| Compound | Space group | Method | Remark | Result | measured |
|---|---|---|---|---|---|
| NiCuP | F-43m, #216 | r2SCAN | metallic, and in good metals electrons carry most of the heat | electronic thermal conductivity LσT at 300 K (Wiedemann–Franz) 92 W/mK; B/G ratio 2.72; longitudinal sound velocity vL 6.00 km s⁻¹; shear sound velocity 2.98 km s⁻¹; Debye velocity 3.35 km s⁻¹; ΘD 429 K; minimum phonon thermal conductivity 1.2 W/mK | - |
| InPO4 | C222_1, #20 | r2SCAN | - | energy above the hull (EAH) 113 meV atom⁻¹; cohesive energy 5.00 eV per atom; theoretical density 4.32 g/cc | InPO4 (orthorhombic, Cmcm): density = 4.828 g/cm³ |
| Fe2NiGaN | P4/mmm | r2SCAN | - | average net Bader charge per Fe atom 0.58 e; average net Bader charge per Ni atom 0.20 e; average net Bader charge per Ga atom 0.05 e; average net Bader charge per N atom -1.42 e | - |
| ScNiRhIn | F-43m, #216 | r2SCAN | - | average Bader volume per Sc atom 10.1 Å³; average Bader volume per Ni atom 15.6 Å³; average Bader volume per Rh atom 20.7 Å³; average Bader volume per In atom 17.1 Å³ | - |
| Cr2Co5Ir | Amm2, #38 | r2SCAN | - | formation enthalpy 0.0 eV per atom | - |
| YNbB3 | P2_1/m, #11 | r2SCAN | - | average interband contribution to Im(ε) in the 800–2500 nm range 30 | - |
| Ni2Ge(BO3)2 | R-3, #148 | r2SCAN+U+rVV10 | - | elastic shear modulus 61.5 GPa; Young's modulus of elasticity 161 GPa; Poisson's ratio ν 0.31; theoretical density 4.59 g/cc; inverse volume compressibility 134 GPa; universal anisotropy index (5G_V/GR + KV/KR − 6) 1.3 | - |
| AcIF2 | P-3m1 | r2SCAN+rVV10 | - | nearest-neighbour Ac–F distance 2.51 Å; nearest-neighbour Ac–I distance 3.42 Å | - |
| Ni9Zn2Ge | P4/mmm | r2SCAN | - | plasma frequency ωp 3.90 eV; Fermi-surface rms average of vF 3.24 ×10⁵ m/s; figure of merit ρ0λ 12.3 ×10⁻¹⁶ Ω m²; lowest Drude plasma frequency 3.46 eV; maximum plasma energy ħω_p 4.10 eV; ρλ product along the best axis 11.0 ×10⁻¹⁶ Ω m² | - |
| Cs3Ac3ThSe8 | R-3m, #166 | r2SCAN+rVV10 | - | formation enthalpy -2.1 eV per atom | - |
| C26H20N4O18Tb2 | P-1 | r2SCAN+rVV10 | - | hole effective mass mh* at 9° to the [011] axis 19 m_e; hole effective mass mh* at 5° to the [110] axis 43 m_e | - |
| La8Ti | I4/mmm, #139 | r2SCAN | - | formation enthalpy 0.1 eV per atom | - |